Task: estimate the DFT-r2SCAN result for Ca7Si3N2 (P2/m).
Answer: elastic constant (C11) 96.9 GPa, elastic constant (C12) 28.8 GPa, elastic constant (C13) 29.5 GPa, elastic constant (C22) 125 GPa, elastic constant (C23) 27.9 GPa and elastic constant (C33) 85.8 GPa